First-principles data

compound  case  theory  remark  result
amorphous Ga2O3  O atom (bonded to 3 Ga; 2.85 Å from the defect) at interstitial H (charge +1; as a hydroxyl; nearest metals Ga at 2.3 Å, Ga at 2.3 Å, Ga at 2.5 Å, Ga at 2.5 Å and Ga at 3.1 Å)  LAK on r2SCAN geometries  such values missed their lab check; a learned potential made the glass  ¹⁷O quadrupolar coupling constant C_Q -4.05 MHz
half-OH, half-H terminated Si(100)-(2×1) surface (one of each per dimer, every OH on the same side of the row)  etch step (*Si)2(*SiH)Si(OH) + HBr(g) → (*Si)2SiBr(OH) + *SiH2 (HBr breaking the Si-Si dimer bond), cell area 1.18 nm²  HSE06-D3(BJ)//r2SCAN+rVV10  not checked against measurements; a proton is already shared or passed in the adsorbed state; the surface is metastable, as it has a lower form  binding energy of the reactant on the surface before reaction (negative if bound) -0.51 eV